formula	space group	case	method	remark	result
ZrSi2(100) surface	No. 63	C49 structure, axes c < a < b, 16.6 Å slab, relaxed in the 1×1 cell, a cut that shares one atomic plane's atoms between the two sides, with 1 Zr and 1 Si per cell outermost on one side and 1 Zr and 3 Si per cell on the other	r2SCAN meta-GGA	r2SCAN probably overstates the clean faces' magnetism	work function (on the side cut with 1 Zr and 1 Si per cell outermost) 4.49 eV; work function (on the side cut with 1 Zr and 3 Si per cell outermost) 4.71 eV
Co	No. 225	(3 -1 1) face, non-reconstructed, misoriented from the (100) plane	DFT (PBEsol)	not checked against measurements	work function 4.56 eV